Calculated properties

compound; symmetry; method; result
CaV₂HP₃O₁₂; No. 14; r2SCAN+U; "avg. Bader vol. (Ca) 11.8 Å^3; avg. Bader vol. (V) 8.1 Å^3; avg. Bader vol. (H) 1.2 Å^3; avg. Bader vol. (P) 2.8 Å^3; avg. Bader vol. (O) 14.1 Å^3"
Hf6FeAl2; P-62m; r2SCAN + spin-orbit coupling; "magnetocrystalline anisotropy energy per unit volume 0.81 MJ/m³; E_MCA 0.89 meV per magnetic atom"